Within HSE06, the (010) surface of Tl4SSe (C2/m) (6.5 Å film) is found to have a theoretical band gap E_g of 1.16 eV.